rhombohedral InScSe2 [R3m], (11-20)-oriented surface, thickness t = 3.8 Å by HSE06 -> calculated minimum direct band gap 2.659 eV